Computed values

* monoclinic Ag2B2S3Se (space group C2, #5), C2 ordering, 54% unlike pairs: RPA@r2SCAN (remark: doubtful: a label or description may not fit the structure that was computed) ΔE relative to the C2 ordered structure (46% unlike pairs) -0.168 meV atom⁻¹